Simulation summary

## α-cristobalite SiO2(101) with single silanols (one OH per surface Si) at 4.9 per nm², reaction O-H* + MgCp2 → O-Mg(C5H5)* + CpH (first ligand exchange), lateral cell area of 1.63 nm²
r2SCAN+rVV10 results
remark: not checked against measurements
ΔE_ads before reaction (negative if bound): -0.84 eV
reaction energy from separated reactants to separated products: -0.32 eV
reaction energy from separated reactants to separated products, best site found: -0.81 eV
reaction energy excluding product desorption (separated reactants to adsorbed products): -1.03 eV
desorption energy E_des (gaseous product): 0.71 eV

## Si(111) terminated with one H per outermost Si atom, etch step (*Si)3SiCl + Cl2(g) → (*Si)2SiCl2 + *SiCl (Cl2 breaking the Si-Si back bond), A = 1.15 nm² per surface cell
r2SCAN+rVV10 results
remark: not checked against measurements
adsorption energy of the reactant in the initial state, negative when bound: -0.23 eV